Q: What does PW6B95-D3(BJ)//ωB97X-D3(BJ) give for the gas-phase reaction TiCl4 + Si(CH3)(OSiH3)3 → Ti(CH3)Cl3 + SiCl(OSiH3)3 (second reactant: a molecular model of a methyl; surface modeled: a low-k organosilicate) (remark: not checked against measurements)?
A: The molar reaction enthalpy ΔrH at T = 298 K is 67.6 kJ mol⁻¹.